α-quartz SiO2(0001) with a bare, siloxane-reconstructed surface, etch step (*O)3SiF + HF(g) → (*O)2SiF2 + *OH (HF breaking the Si-O back bond; once the site has reacted with 1 HF), lateral cell size: 1.44 nm² | HSE06-D3(BJ)//r²SCAN+rVV10 (remark: one edge is a state of the slab's back) | computed gap of the thin slab with its surface states (before the step): 7.43 eV | highest occupied level of the slab (before the step, relative to vacuum): -9.56 eV | lowest unoccupied level of the slab (before the step, relative to vacuum): -2.13 eV | computed gap of the thin slab with its surface states (at the transition state): 7.25 eV | computed gap of the thin slab with its surface states (with the products adsorbed): 7.36 eV